Simulation summary

crystal	symmetry	method	largest atom-resolved magnetic moment [μ_B]	μ0M [T]
monoclinic AgPtTeO6	No. 15	r²SCAN	0.37	0.00